First-principles data

crystal & space group & case & theory & remark & result \\
\hline
Hf3TiSe6Te2 & P2/m & I substituting for Te, 1 in 4 & HSE06+D3(BJ) & - & density of states within about 0.4 eV of the Fermi level 0.252 states/eV per atom \\
GeCr$_2$VSe$_6$ & R3 & neutral vanadium-site vacancy, supercell size: 40 atoms, reference: pure elements & OFR2 & doubtful: it includes the strain energy of another functional's geometry & defect formation energy 2.7 eV \\